Computed values

- half-Heusler ScAuSn in F-43m, cubic: r2SCAN arithmetic mean of the Voigt and Reuss shear moduli 50.72 GPa, E_VRH 130.3 GPa, C11 151.0 GPa, C12 75.66 GPa, C44 61.91 GPa